{"formula": "Ta2AgLiO6", "sg": "R3", "case": "biaxially strained by -0.5% in the (0001) plane", "xc": "PBEsol", "strain normal to the (0001) plane [%]": 0.413}